First-principles data

[r2SCANh] monoclinic In5Lu6SbO18 [Cm]: computed smallest valence-to-conduction band separation at the same k-point = 2.38 eV, ρ_calc = 8.28 g cm⁻³, E_compound − E_competing phases = 81 meV atom⁻¹
[r2SCAN] monoclinic La2Sr2O5 [C2/c]: ρ_calc = 5.62 g cm⁻³, E_compound − E_competing phases = 57 meV atom⁻¹, cohesion energy = 6.16 eV per atom
[r2SCAN] cubic HgMg3S4 [P-43m], neutral Hg vacancy (V(Hg)), mercury-rich environment: formation energy E_f = 3.76 eV
[r2SCAN] Tl2Nb3S6 [R32]: E_f = -1.15 eV per atom